{"formula": "ordered Ga₀.₄Al₀.₆As₀.₈Sb₀.₂", "sg": "R3m", "case": "Si atom occupying an Al lattice site (site 1 of 3), substituted fraction x = 1/12", "xc": "PBE+D3(BJ)", "remark": "doubtful: it includes the strain energy of another functional's geometry", "substitution energy [eV]": 1.67}